Calculated properties

Calculations on the reaction O-H* + BBr3 → O-BBr2* + HBr (first ligand exchange) on α-cristobalite SiO2(101) with 4.9 single Si-OH groups per nm² (1.63 nm² surface cell) with r²SCAN+rVV10 yield a product-state bond length of the newly formed B–O bond of 1.32 Å. Calculations on the reaction B2H6 → B2H6* (in which its B-H bond parts) on amorphous Al2O3 surface bearing 7.2 OH groups per nm² (1.11 nm² supercell) with r²SCAN+rVV10 (remark: one patch of a glass that a learned potential made; other bonds change too; the slab has a lower form) yield a bond distance of the new B-O bond in the final state of 1.48 Å.